DFT results

- Fe7Ni3 in C2/m, +2% uniaxial strain along [001]: r2SCAN electronic density of states near the Fermi level (within about 0.2 eV) 0.731 states/eV per atom, spin polarisation near the Fermi level -65.72 %, largest local magnetic moment (spin contribution) 2.810 μ_B
- hexagonal BaHgGe in P63/mmc, hexagonal: r2SCAN (remark: doubtful) electronic density of states near the Fermi level (within about 0.2 eV) 0.113 states/eV per atom